Computed values

LDA against the same mixture predicts that monoclinic Be1 Br5 Li1 Pd1 (Pm) (compare: mixture) has a ΔE_LDA vs. competing-phase mixture of 43 meV per atom.
LDA against the same mixture gives cubic H1 Na1 Pd3 (Pm-3m) (compare: mixture) a ΔE_LDA vs. competing-phase mixture of 38 meV per atom.
LDA against the same mixture predicts that trigonal Al1 Co2 Ge2 (P-3m1) (compare: mixture) has a ΔE_LDA vs. competing-phase mixture of -5 meV per atom.
LDA against the same mixture predicts that triclinic Cu1 Mo3 Te4 (P-1) (compare: mixture) has a ΔE_LDA vs. competing-phase mixture of 61 meV per atom.
LDA against the same mixture predicts that KBrO3 (R3m) (compare: mixture) has a ΔE_LDA vs. competing-phase mixture of -3 meV per atom.
LDA against the same mixture gives orthorhombic Ge1 Mg1 Zr1 (Pnma) (compare: mixture) a ΔE_LDA vs. competing-phase mixture of 60 meV per atom.
LDA against the same mixture gives rhombohedral Ag4 As2 Sr1 (R-3m) (compare: mixture) a ΔE_LDA vs. competing-phase mixture of 29 meV per atom.
LDA against the same mixture gives SrCu2Si2 (I4/mmm) (compare: mixture) a ΔE_LDA vs. competing-phase mixture of -13 meV per atom.